When a substitutional Ti atom in diamond cubic silicon (charge -1, spin 1/2, about D2d symmetry, nucleus: Si with 4 Si at 2.35 to 2.36 Å, 7.71 Å from the atom with the most spin, mean of 4 alike) is calculated with HSE (remark: sensitive to the k-mesh), the site spin magnetisation (Voronoi-cell integration) is -0.001 electrons.
We ran r2SCAN on HSE06 geometries on F on O's site next to interstitial F in monoclinic HfO2 in P21/c (charge +1, spin 1/2, on the O site with 3 Hf at a mean 2.08 Å, about C1 symmetry, nucleus: Hf with 7 O at 2.06 to 2.20 Å, 2.16 Å from the atom with the most spin) (remark: a lower, rearranged state exists) and found that its site spin magnetisation (Voronoi-cell integration) is -0.015 electrons.
When Ta in an interstitial position in β-silicon nitride in P63/m (charge +2, spin 3/2, about S6 symmetry, nucleus: Si with 4 N at 1.70 to 1.78 Å, 2.85 Å from the atom with the most spin, mean of 6 alike) is calculated with HSE, the site spin magnetisation (Voronoi-cell integration) is 0.028 electrons, the l = 0 projected spin population in the atom's PAW sphere is 0.001 electrons, the p contribution to the site's PAW-sphere spin magnetisation is 0.002 electrons and the atomic d spin population ρ_d (PAW sphere) is 0.006 electrons.
We ran DD-PBE0 on HSE06 geometries on an As-on-Si substitution complexed with an O-on-C substitution in 4H-silicon carbide (4H polytype, charge +2, spin 1/2, on the hexagonal site of C and the quasi-cubic site of Si, about Cs symmetry, nucleus: Si with 4 C at 1.86 to 1.89 Å, 2.97 Å from the atom with the most spin, mean of 2 alike) and found that its site spin magnetisation (Voronoi-cell integration) is 0.024 electrons.
When a Ge vacancy defect in zinc-blende SiGe (an ordered alloy, charge -1, spin 1/2, about Cs symmetry, nucleus: Si with 4 Ge at 2.40 to 2.43 Å, 4.14 Å from the atom with the most spin) is calculated with r2SCAN on HSE06 geometries (remark: a lower, rearranged state exists; the state is in doubt; the ground state is unsure), the site spin magnetisation (Voronoi-cell integration) is 0.038 electrons.
When a Fe-on-Si substitution in sinoite (disilicon dinitride oxide) (charge +1, spin 3/2, about C1 symmetry, nucleus: Si with 1 O at 1.61 Å and 3 N at 1.71 to 1.76 Å, 2.99 Å from the atom with the most spin) is calculated with DD-PBE0 on HSE06 geometries (remark: the ground state is unsure), the site spin magnetisation (Voronoi-cell integration) is 0.008 electrons.
When a Zr-on-Si substitution in quartz (silicon dioxide) in P3221 (charge -1, spin 1/2, about C2 symmetry, nucleus: Si with 4 O at 1.58 to 1.63 Å, 3.21 Å from the atom with the most spin, mean of 2 alike) is calculated with DD-PBE0 on HSE06 geometries (remark: a lower, rearranged state exists), the site spin magnetisation (Voronoi-cell integration) is 0.006 electrons.
We ran r2SCAN on HSE06 geometries on W on Ti's site in rutile TiO2 in P42/mnm (charge +1, spin 1/2, about D2h symmetry, nucleus: O with 2 Ti at 1.96 to 2.00 Å and 1 W at 1.98 Å, 1.98 Å from the atom with the most spin, mean of 4 alike) and found that its site spin magnetisation (Voronoi-cell integration) is 0.038 electrons.